DFT results

With r²SCAN, we obtain for PbAlIO6 (P312) (remark: without LO-TO splitting) a maximum zone-center phonon frequency (no LO-TO splitting) of 710 1/cm. With r²SCAN, we obtain for D019 Mn3Ga (P63/mmc) a Ga atomic magnetic moment μ(Ga) of -0.07 μB. With r2SCAN + spin-orbit coupling, we obtain for holes in Se2S (P1) (remark: The undoped crystal's own electrons and holes change the coefficient by 10 μV/K or more up to 10¹⁸ per cm³ at 900 K, and the second set's often at heavier doping and lower temperature too. Those values hang on the gap, and on giving electrons and holes the same relaxation time. r2SCAN usually makes a gap too narrow. HSE06 gives these bands a gap of 1.95 eV) a maximum PF/τ at 300 K of 14 ×10¹⁰ W/(m K² s), a maximum PF/τ at 600 K of 28 ×10¹⁰ W/(m K² s) and a maximum PF/τ at 900 K of 35 ×10¹⁰ W/(m K² s). With r2SCAN + spin-orbit coupling, we obtain for holes in La3SbN2 (Pmmn) (remark: The undoped crystal's own electrons and holes change the coefficient by 10 μV/K or more up to 10¹⁸ per cm³ at 300 K, up to 10¹⁹ at 600 K and up to 10²⁰ at 900 K, and the second set's often at heavier doping and lower temperature too. Those values hang on the gap, and on giving electrons and holes the same relaxation time. r2SCAN usually makes a gap too narrow. HSE06 gives these bands a gap of 0.25 eV) a Seebeck coefficient α for a doping density of 1e+18/cm³ at 600 K of 34 μV K⁻¹, a Seebeck coefficient α for a doping density of 1e+19/cm³ at 600 K of 182 μV K⁻¹ and a Seebeck coefficient α for a doping density of 1e+20/cm³ at 600 K of 144 μV K⁻¹. With r2SCAN+rVV10 and r2SCAN, we obtain for In2S3 (Cc, No. 9) an elastic stiffness C44 of 13.4 GPa, an elastic stiffness C55 of 15.0 GPa, an elastic stiffness C66 of 15.3 GPa, an elastic stiffness C15 of 6.6 GPa, an elastic stiffness C25 of -7.4 GPa and an elastic stiffness C35 of -1.8 GPa. Calculations on Ga2VO4 (Imma) (at 300 K) with r2SCAN+U yield a frequency below which phonons contribute 50% of κL of 79 1/cm and a frequency below which phonons contribute 90% of κL of 194 1/cm. Calculations on CaHfN2 (R-3m, No. 166) (at 300 K) with r²SCAN yield a median phonon MFP for thermal transport of 29 nm, a median group velocity of heat-carrying phonons of 3.5 km/s and a median lifetime of heat-carrying phonons of 8.7 ps. Calculations on ZnGeO3 ilmenite with r²SCAN yield a frequency of the strongest IR mode of 484 1/cm, an IR intensity of the most intense mode of 1429 km/mol, a sum of IR intensities of 3428 km/mol and a highest infrared-active longitudinal optical mode frequency of 709 1/cm. Calculations on Mg2P2Se6 (R-3, No. 148) with r2SCAN+rVV10 (remark: without LO-TO splitting) yield a maximum zone-center phonon frequency (no LO-TO splitting) of 495 1/cm. With HSE06 + spin-orbit coupling, we obtain for RuIn3 (P4_2/mnm, No. 136) a carrier concentration n = p in the undoped material at 300 K of 6.4e+14 cm^-3, a carrier concentration n = p in the undoped material at 600 K of 5.9e+17 cm^-3 and a carrier concentration n = p in the undoped material at 900 K of 8.7e+18 cm^-3. With r²SCAN, we obtain for La4Al2O9 (P2_1/c, No. 14) (at 300 K) an upper cut-off frequency enclosing 50% of the integrated spectral thermal conductivity κ(ω) for 100 nm grains of 51 1/cm and an upper cut-off frequency enclosing 90% of the integrated spectral thermal conductivity κ(ω) for 100 nm grains of 241 1/cm. With r2SCAN + spin-orbit coupling, we obtain for n-type carriers in Zn(IO3)2 (P2_1, No. 4) a Seebeck coefficient α for a doping density of 1e+18/cm³ at 900 K of -763 μV K⁻¹, a Seebeck coefficient α for a doping density of 1e+19/cm³ at 900 K of -565 μV K⁻¹, a Seebeck coefficient α for a doping density of 1e+20/cm³ at 900 K of -366 μV K⁻¹ and a Seebeck coefficient α for a doping density of 1e+21/cm³ at 900 K of -168 μV K⁻¹. With r²SCAN, we obtain for AgZnInF6 (P-31c, No. 163) a phonon free energy at 50 K of 43 meV atom⁻¹, a phonon free energy at 100 K of 39 meV atom⁻¹, a phonon free energy at 200 K of 23 meV atom⁻¹, a phonon free energy at 298 K of -4 meV atom⁻¹, a phonon free energy at 600 K of -124 meV atom⁻¹ and a phonon free energy at 1000 K of -341 meV atom⁻¹. Calculations on Ag2GaAlO4 (P-3m1, No. 164) with r2SCAN + spin-orbit coupling yield an intrinsic Saa(900 K) of -257 μV K⁻¹ and an intrinsic c-axis thermopower at 900 K of -688 μV K⁻¹. With r²SCAN, we obtain for benitoite-type TlGe3TaO9 (at 300 K) a frequency below which phonons contribute 50% of κL of 118 1/cm and a frequency below which phonons contribute 90% of κL of 307 1/cm. With HSE06 + spin-orbit coupling, we obtain for BaAgBiTe3 (P21/m) an intrinsic σ/τ along the most conductive axis at 300 K of 0.00032 ×10¹⁸ per Ω m s, an intrinsic σ/τ along the most conductive axis at 600 K of 0.13 ×10¹⁸ per Ω m s, an intrinsic σ/τ along the most conductive axis at 900 K of 1.1 ×10¹⁸ per Ω m s, a σ/τ (no doping, second principal direction, T = 300 K) of 7.9e-05 ×10¹⁸ per Ω m s, a σ/τ (no doping, second principal direction, T = 600 K) of 0.031 ×10¹⁸ per Ω m s and a σ/τ (no doping, second principal direction, T = 900 K) of 0.24 ×10¹⁸ per Ω m s.